{"formula": "amorphous InGaZnO4", "case": "O atom (bonded to 2 In and 1 Ga; 3.87 Å from the defect) at interstitial H (charge +1; as a hydroxyl; nearest metals Ga at 2.4 Å, Ga at 2.5 Å, In at 2.5 Å, In at 2.6 Å and Zn at 3.3 Å)", "xc": "r2SCAN", "remark": "not checked against measurements; a learned potential made the glass; without the cell's charged background, about 0.2 eV higher per unit of positive charge; with the core hole its sign may differ", "initial-state ΔBE(O 1s) vs. the O mean in the defect-free film [eV]": 0.27, "initial-state oxygen 1s core-electron binding energy minus that of the same atom without the defect [eV]": 0.12}